Simulation summary

* tetragonal CuPN<sub>2</sub> [I-42d, No. 122]: the RPA on the rivals' mixture (on r2SCAN's orbitals) energy above the rivals' mixture by the RPA -49 meV per atom
* tetragonal GaCu<sub>2</sub>BS<sub>4</sub> [I-42m, No. 121]: the RPA on the rivals' mixture (on r2SCAN's orbitals) energy above the rivals' mixture by the RPA 48 meV per atom